DFT results

Task: estimate the DFT-HSE06 result for Sb1 Se2 [#12].
Answer: computed band gap 1.19 eV

Q: What does r2SCANh give for As1 Pt1 Sb1 [#29]?
A: The net moment is 0.00 μB per atom.

Task: estimate the DFT-r2SCAN result for a (111) slab of nickel chromate (NiCrO$_4$) [#63].
Answer: surface energy 0.79 J/m²

Task: estimate the Boltzmann equation in r2SCAN+U, with O's mass set to 48 result for molybdenum(III) oxide (Mo$_2$O$_3$) [#167] (temperature: 300, mass of: O, mass: 48.0) (remark: without scattering by spins).
Answer: lattice thermal conductivity along b at 300 K by the Boltzmann equation in r2SCAN+U, with one element's mass changed 18.69 W/(m K) and lattice thermal conductivity along c at 300 K by the Boltzmann equation in r2SCAN+U, with one element's mass changed 32.59 W/(m K)

Task: estimate the DFT-r2SCAN result for B2 C1 V2 [#166].
Answer: net moment 0.00 μB per atom

Task: estimate the r2SCANh result for In1 Ir4 Li5 Sc4 Sn5 Ti1 [#82].
Answer: net moment 0.00 μB per atom

Q: What does r2SCAN+U give for Mo3 O6 W1 [#1] (remark: the magnetic order is undecided)?
A: The net moment is 0.00 μB per atom.

Task: estimate the DFT-HSE06 result for As1 I2 Sb1 Zn4 [#121].
Answer: computed least direct gap 2.17 eV

Q: What does DFT-PBEsol give for Hf1 Mo1 Ti2 [#216]?
A: The volume is 17.1 Å³ per atom.

Q: What does AMSET without the carriers' screening of phonons (r2SCAN's bands fitted to HSE06's, with spin-orbit coupling) give for Bi1 Cs1 Sb2 Sn3 [#62] (temperature: 900, bands: hse06, carriers: electrons, doping: 19)?
A: The rate at which polar phonons scatter electrons in the pure crystal at 900 K is 104.1 per ps and the Seebeck coefficient with 10¹⁹ electrons per cm³ at 900 K by AMSET is -402 μV/K.

Task: estimate the DFT-r2SCAN result for LiPdGa2 [Fm-3m].
Answer: bulk modulus 101 GPa

Q: What does rev-vdW-DF2 give for As1 S1 Sb1 Te2 [#160]?
A: The energy of formation is -0.11 eV per atom.